DFT results

| Compound | Space group | System | Method | Remark | Binding energy to the dislocation (positive if they attract) [eV] |
|---|---|---|---|---|---|
| Cu | Fm-3m | 1/2⟨110⟩ edge dislocation with an B interstitial, dislocation with b = 1/2⟨110⟩ lying along ⟨112⟩ in the (111) slip plane, defect–image distance 8.7 Å along the line | RPBE on PBEsol geometries | the same calculation in r2SCAN missed its lab check | 0.46 |